At the DFT (LDA) level, trigonal InGaP2 (space group P3m1) (+1.6% uniaxial strain along [0001]) shows a cell parameter a of 3.941 Å, a lattice parameter c of 13.31 Å, a crystallographic density Dx of 4.572 g/cm^3, a mean nearest-neighbor separation of 2.413 Å, a shortest center-to-vertex distance in the P coordination polyhedron of 2.357 Å and a longest P–neighbour distance in the first coordination sphere of 2.549 Å.
At the SevenNet-0 (machine-learned potential) level, SnTi3Te8 (space group P-4) (remark: doubtful: it relaxed to a cell whose proportions differ from the given one's by over 8%) shows a lowest optical-branch frequency at the BZ center (negative for an imaginary mode) of -42.48 1/cm.
At the DFT-PBEsol level, GeSO3 (space group P21/m) (remark: doubtful) shows a hole conductivity effective mass (directional harmonic mean) of 1.542 mₑ.
According to PET-OMAD-S (machine-learned potential), alpha-LiFeO2-type LiInO2 (+1% uniaxial strain along [001]) has an average volume per atom of 11.0 Å³/atom.
At the DFT-PBE level, hexagonal LaCrGe3 (space group P6_3/mmc) (no spin) shows a density of states within about 0.2 eV of the Fermi energy of 0.723 states/eV per atom and an energy relative to the FM-initialized state of 181.6 meV per Cr atom.
At the DFT-PBEsol level, trigonal Zn2SSe (space group P3m1) (+3% biaxial strain in the (0001) plane, other dimensions held) shows a mean nearest-neighbor separation of 2.393 Å, a shortest center-to-vertex distance in the Zn coordination polyhedron of 2.351 Å and a longest Zn–neighbour distance in the first coordination sphere of 2.478 Å.
At the MS2 level, orthorhombic Mg6SeSTe4 (space group C222) shows a theoretical lowest direct bandgap of 2.703 eV.
According to PBE+D3, BiSb3SeTe5 (space group Cm) has an average volume per atom of 32.5 Å³/atom.
At the SevenNet-0 (machine-learned potential) level, trigonal HgZnS2 (space group P3m1) shows a modulus of rigidity (Hill average) of 17.83 GPa, a Young's modulus (Voigt–Reuss–Hill average) of 48.30 GPa, an elastic constant C11 of 79.04 GPa, an elastic constant C12 of 45.18 GPa, an elastic constant C13 of 37.95 GPa and an elastic constant C33 of 98.08 GPa.
As measured, Ni (Fm-3m) has a bulk modulus of 177 GPa (polycrystal, 293 K, soft). According to DFT-PBEsol, Ni (space group Fm-3m) has an incompressibility of 227 GPa.
According to PET-OMat-S (machine-learned potential), a sheet of Mo3Se5S has a formation energy per atom of -0.72 eV/atom.
At the DFT-PBEsol level, tetragonal Ba2TiNbO6 (space group P4/mmm) (on the lattice of Sr2TiNbO6) (remark: doubtful: the k-mesh, or the interpolation on it, may be too coarse) shows a density of states within about 0.2 eV of the Fermi energy of 0.183 states/eV per atom.